DFT results

compound  space group  system  functional  remark  result
amorphous Al2O3 with 7.2 OH per nm²  -  reaction Mo(CO)6 → Mo(CO)5* + CO at a full inhibitor layer of (dimethylamino)trimethylsilane (bound by SiMe3(NMe2) + H* → SiC3H9* + C2H7N; 2.7 per nm²), 1.11 nm² cell  rev-vdW-DF2//r2SCAN+rVV10  not checked against measurements; from a constrained structure, not a true saddle; one patch of a glass that a learned potential made; the slab has a lower form  ETS − E(separated reactants) 1.79 eV; ΔE‡ (from the adsorbed state) 2.32 eV
Ga2O3 in the amorphous phase  -  O atom (bonded to 3 Ga at 1.83 to 1.98 Å) (the lower in coupling of 2 such), defect-free, quenched sample 1  LAK on r2SCAN geometries  such values missed their lab check; a learned potential made the glass  ¹⁷O quadrupole coupling C_Q (eQV_zz/h) 5.17 MHz
SiI4 adsorbed on the clean Ru(0001) surface  -  coverage 0.99 per nm², reacted: split into Si (on Ru) and 4 × I (on Ru), 4 I-Si bonds opened  vdW-DF2  the same calculation in r2SCAN+rVV10 missed its lab check  reactive adsorption energy from the gas (negative if exothermic) -5.90 eV
Te-site F in free-standing 2H-MoTe2 single layer  -  -  HSE  such sites, shapes and spins missed their lab check  d(F–Mo) to the nearest neighbour at q = -1 2.14 Å; Bader charge on F (q = -1) -0.77 e
rutile GeO2  P42/mnm  N on O's site, neutral, 1 unpaired electron, averaged over directions  r2SCAN + T-matrix and Boltzmann transport  this method missed its lab check; leaves out scattering by the defect's spin or reorientation  defect concentration at which κ_latt(300 K) is 10% below its defect-free value 4.7e+20 per cm³
CH3CH(CH2)CH3 transfer from adsorbed Al(CH3CH(CH2)CH3)2Cl to the Al-terminated Al3Ti(110) surface to leave adsorbed Al(CH3CH(CH2)CH3)Cl  -  -  harmonic transition-state theory on rev-vdW-DF2  this method missed its lab check on barriers; the saddle has no imaginary mode on a rigid slab  log10 k_fwd (s⁻¹) at 200 °C 10.6; log10 k_fwd (s⁻¹) at 300 °C 10.9; log10 k_fwd (s⁻¹) at 400 °C 11.1; log₁₀(k_−1/s⁻¹), reverse step, per site with θ = 1 for each reacting adsorbate, T = 300 °C 8.4; log10 γ at 300 °C, γ = reaction probability per gas-surface collision 0.0
decomposition of surface-bound SiH2Cl2 to surface-bound SiH2Cl and chlorine adatom on Cu(111)  -  -  harmonic transition-state theory on RPBE//rev-vdW-DF2  -  log₁₀(k_−1/s⁻¹), reverse step, per site with θ = 1 for each reacting adsorbate, T = 300 °C 5.6; log10 γ at 300 °C, γ = reaction probability per gas-surface collision -12.4
dissociation of [YCl2(H2O)6]⁺ into [YCl2(OH)(H2O)4], H2O and H⁺ in water  -  -  LC-ωPBE-D3(BJ)/SMD//B3LYP-D4 with no outer waters and a literature proton hydration energy  the same calculation in ωB97M-V/SMD missed its lab check; the method's mean absolute error on like measurements is 4.1 log units  pK_a at 25 °C 10.0
P21/c ZrO2 with 3.12% of the cations replaced by Ba, charge-balanced by O vacancies at 1.56% site concentration  -  clamped to the polar phase's (111) plane at +1% biaxial strain, in its own lowest orientation, one quasi-random Zr31BaO63 cell  r2SCAN+rVV10  -  density 6.098 g/cm^3; ω_eff of the polar phonons 334 1/cm
the gas-phase dissociative electron attachment e⁻ + ZrCpH → ZrCp + H⁻  -  -  B2GP-PLYP-D3(BJ)//ωB97X-D3(BJ)  not checked against measurements; a ground state's spin is unsure  thermochemical threshold at 0 K 2.74 eV
SiO2-covered 4H-SiC(11-20)  -  O atom (bonded to 3 Si at 1.81 to 1.85 Å; 4.5 Å from the defect's centre; 0.5 Å into the amorphous SiO2 from the interface) at an O vacancy (charge +1; spin moment 1 μB; 0.6 Å into the amorphous SiO2 from the interface) in a stack  HSE06 ΔSCF  atoms' shifts narrowly missed their lab check; one small model of the interface; the mean of any spin-split line  O 1s BE shift (reference: mean peak position inside the amorphous SiO2, defect absent) 1.71 eV
a-InGaZnO4 at a low density of 5.53 g/cm³  -  In atom (bonded to 5 O and 1 H; to 6 O without the defect; 2.15 Å from the defect) at an O vacancy holding two H (charge 0; as two H on metals; the missing O was bonded to 2 In, 1 Ga and 1 Zn; nearest metals Ga at 1.7 Å, Zn at 2.1 Å, In at 2.5 Å, In at 2.8 Å and Ga at 2.9 Å)  r²SCAN  not checked against measurements; a learned potential made the glass; with the core hole its sign may differ  In 1s binding energy shift in the initial-state approximation, relative to the In mean in the pristine film 0.35 eV; initial-state chemical shift of the In 1s XPS binding energy from the same atom's defect-free value 0.18 eV
gas-phase reaction AlH2I → AlH + HI  -  -  CCSD(T)//ωB97M-V  not checked against measurements; the saddle lies below the separated products  ΔH‡ (298 K), one step 252.3 kJ mol⁻¹
Au  #225  jump of one solute Ni atom into a neighboring Au vacancy, 2.92 Å jump with fractional vector 0, 0.5, 0.5  GGA-PBEsol  not checked against measurements; sensitive to the k-points; not relaxed in its magnetic state  migration energy Em 0.86 eV
bare β-Si3N4(0001)  -  surface Si atom (bonded to 3 N, and to C of the adsorbate; 0.2 Å below the adsorbate-free surface's top heavy atom; one of 3 alike) beside reacted InMe3 (split into In (on N) and 3 × CH3 (on Si)), coverage 0.67 per nm²  r2SCAN on r2SCAN+rVV10 geometries  the surface is metastable, as it has a lower form; other products may be lower  ground-state QTAIM charge of Si 2.98 e; Bader charge of Si with the core hole (hole charge included) 2.60 e
Σ11 (113) twin boundary in B20 CoSi  -  -  r²SCAN  not checked against measurements  grain-boundary energy γGB 1.217 J/m²; Vxs/A 0.24 Å